Simulation summary

Task: estimate the r2SCAN meta-GGA result for YMg4Au2 in #136.
Answer: states at the Fermi level 0.60 per eV per atom

Task: estimate the r2SCAN meta-GGA result for Sr3Ga2Si2 in #71.
Answer: states at the Fermi level 0.27 per eV per atom

Task: estimate the r2SCAN meta-GGA result for TiZn2Ga in #123.
Answer: states at the Fermi level 0.34 per eV per atom

Q: What does r2SCAN meta-GGA give for Sr5Al5Sb in #187?
A: The states at the Fermi level is 0.088 per eV per atom.

Q: What does r2SCAN meta-GGA give for Ba2Au6Ge in P-3m1?
A: The states at the Fermi level is 0.30 per eV per atom.

Task: estimate the r2SCAN meta-GGA result for ScZrCo2 in #225.
Answer: states at the Fermi level 0.41 per eV per atom

Q: What does r2SCAN meta-GGA give for Mg4Rh in #55?
A: The states at the Fermi level is 0.40 per eV per atom.

Task: estimate the r2SCAN meta-GGA result for HfCoSi2 in Immm.
Answer: states at the Fermi level 0.48 per eV per atom

Q: What does r2SCAN+rVV10 give for Fr2NaMnAs2 in #72?
A: The states at the Fermi level is 0.20 per eV per atom.

Task: estimate the r2SCAN meta-GGA result for SrAg6In6 in Immm.
Answer: states at the Fermi level 0.32 per eV per atom

Task: estimate the r2SCAN+rVV10 result for Ba4PdBi8 in #25.
Answer: states at the Fermi level 0.39 per eV per atom

Q: What does r2SCAN meta-GGA give for Zn2Ga2Bi in #139?
A: The states at the Fermi level is 0.33 per eV per atom.